1. RbCuF3 (I4/mcm): r2SCAN+rVV10 E_form -2.42 eV atom⁻¹